Computed values

When the aqueous cleavage of the Ge-Si bond of GeH2-Si on an edge of a ten-atom cage cut from silicon and capped with H, as on a (100) face, with Si elsewhere (a cluster model of SiGe) by F⁻ (3 further explicit waters, etchant at 1 mol/L, direct path with no adduct) is calculated with ωB97M-V/C-PCM//B3LYP-D4 (remark: this method missed its lab check; the change with temperature is unreliable; ωB97M-V's barriers for Ge and SiGe are far above those from measured etch rates), the log10 of the Eyring rate per bond in s⁻¹ (80 °C, 1 mol/L of etchant) is -11.9.

When the aqueous cleavage of the Si-C bond of Si(OH)2-CH2 in the ring Si(OH)2CH2(SiH2CH2)2 (a cluster model of SiC or SiCO) by HF (3 further explicit waters, etchant at 1 mol/L, associative path) is calculated with LC-ωPBE-D3(BJ)/SMD//B3LYP-D4 (remark: this method missed its lab check; the change with temperature is unreliable; a lower path may exist), the log10 of the Eyring rate per bond in s⁻¹ (80 °C, 1 mol/L of etchant) is -15.7.

We ran r2SCAN-D4/SMD//B3LYP-D4 on HF2⁻-mediated Ge–O bond cleavage in Ge(GeH3)(OH)2–OGeH3 in water, a cluster model of germanium's native oxide (3 further explicit waters, etchant at 1 mol/L, associative path) (remark: this method missed its lab check; the change with temperature is unreliable) and found that its log10 of the Eyring rate per bond in s⁻¹ (80 °C, 1 mol/L of etchant) is 6.2.

When rupture of the silicon–oxygen bond of the low-k organosilicate model compound Si(CH3)(OH)2-OSiH3 by HF in an aqueous medium (1 further explicit water, etchant at 1 mol/L, associative path) is calculated with LC-ωPBE-D3(BJ)/SMD//B3LYP-D4 (remark: this method missed its lab check; the change with temperature is unreliable), the log10 of the Eyring rate per bond in s⁻¹ (80 °C, 1 mol/L of etchant) is -1.9.

We ran ωB97M-V/C-PCM//B3LYP-D4 on wet-chemical Si-Ge bond oxidation in SiGe (SiH2(OH)-GeH3 cluster) by aqueous H2O2 containing HCl (3 further explicit waters, etchant at 1 mol/L, its parts already together, multistep oxidation) (remark: this method missed its lab check; the change with temperature is unreliable; ωB97M-V's barriers for Ge and SiGe are far above those from measured etch rates) and found that its log10 of the Eyring rate per bond in s⁻¹ (80 °C, 1 mol/L of preassociated etchant) is -1.2.

When the water-phase oxidation of Si-H in the SiGe model cluster SiH2(GeH3)-H by H2O2 with HF (3 further explicit waters, etchant at 1 mol/L, its parts already together, multistep oxidation) is calculated with r2SCAN-D4/SMD//B3LYP-D4 (remark: this method missed its lab check; the change with temperature is unreliable), the log10 of the Eyring rate per bond in s⁻¹ (80 °C, 1 mol/L of preassociated etchant) is -3.3.

When peroxyacetic acid oxidation of the Ge-Ge bond in Ge(SiH3)2(OH)-GeH3, a cluster model of SiGe, in water (3 further explicit waters, etchant at 1 mol/L, one-step oxidation) is calculated with ωB97M-V/C-PCM//B3LYP-D4 (remark: this method missed its lab check; ωB97M-V's barriers for Ge and SiGe are far above those from measured etch rates), the log10 of the Eyring rate per bond in s⁻¹ (25 °C, 1 mol/L of etchant) is -9.5.

We ran PBE0-D3(BJ)/SMD//B3LYP-D4 on the reaction of H3O⁺(aq) with the low-k SiOCH model cluster Si(OH)3-CH3 that hydrolyzes the Si–C bond (2 further explicit waters, etchant at 1 mol/L, dissociative path) (remark: this method missed its lab check; the change with temperature is unreliable; probably too high, as the hydronium must stay beside the bond) and found that its log10 of the Eyring rate per bond in s⁻¹ (80 °C, 1 mol/L of etchant) is -11.7 and its log10 of the Eyring rate per bond in s⁻¹ (160 °C, 1 mol/L of etchant) is -8.6.

When the scission of the Si-N bond of SiF3-NHSiH3 (a Si3N4 model cluster) by HF2⁻ in aqueous solution (1 further explicit water, etchant at 1 mol/L, associative path) is calculated with DLPNO-CCSD(T)/CBS//B3LYP-D4 plus ωB97M-V/SMD solvation (remark: this method missed its lab check; the change with temperature is unreliable; with so few waters the barrier may be far off; ωB97M-V's Si-N barriers are far below those from measured etch rates), the log10 of the Eyring rate per bond in s⁻¹ (80 °C, 1 mol/L of etchant) is 7.1.

We ran DLPNO-CCSD(T)/CBS//B3LYP-D4 plus ωB97M-V/SMD solvation on Si–O bond rupture on acid hydrolysis of SiH3-OH with H3O⁺ in aqueous medium (3 further explicit waters, etchant at 1 mol/L, associative path) (remark: this method missed its lab check; the change with temperature is unreliable; probably too high, as the hydronium must stay beside the bond) and found that its log10 of the Eyring rate per bond in s⁻¹ (80 °C, 1 mol/L of etchant) is 4.5 and its log10 of the Eyring rate per bond in s⁻¹ (160 °C, 1 mol/L of etchant) is 4.7.

We ran r2SCAN-D4/SMD//B3LYP-D4 on the aqueous Cd(OH)(H2O)2-TeH + HBr reaction (Cd–Te cleavage, CdTe cluster model) (3 further explicit waters, etchant at 1 mol/L, its parts already together, a path on which the metal first binds the new group) (remark: this method missed its lab check; the change with temperature is unreliable; the metal has fewer neighbors than in many solids, so may react far more easily than its film; the metal may hold too few waters; ωB97M-V's barriers on metals are below measured ones) and found that its log10 of the Eyring rate per bond in s⁻¹ (80 °C, 1 mol/L of preassociated etchant) is 5.1.

When the aqueous cleavage of the Zr-O bond of ZrF3-OSi(OH)3 (a cluster model of a silicate of Zr) by HF2⁻ (3 further explicit waters, etchant at 1 mol/L, a path on which the metal first binds the new group) is calculated with LC-ωPBE-D3(BJ)/SMD//B3LYP-D4 (remark: this method missed its lab check; the change with temperature is unreliable; the metal has fewer neighbors than in many solids, so may react far more easily than its film; the metal may hold too few waters; ωB97M-V's barriers on metals are below measured ones; forms with a further bridge, which can be much lower, were left out), the log10 of the Eyring rate per bond in s⁻¹ (80 °C, 1 mol/L of etchant) is 6.5.